Calculated properties

GGA-PBEsol predicts that FrPtH₂ (Cmcm) has a calculated band gap of 0.00 eV.